With r²SCAN+rVV10, we obtain for C₄H₁₄F₂N₂O₁₀P₂U₂(1 0 -2) [P-1] (OF termination above 2 H) a Δz of surface F (positive away from the slab center) of -1.06 Å and a Δz of surface O (positive away from the slab center) of -0.15 Å.
With r²SCAN, we obtain for the (10-11) surface of NiAs-type CrSb [P63/mmc] (ending in half a plane of Cr over Sb) a Δz of surface Cr (positive away from the slab center) of -0.26 Å.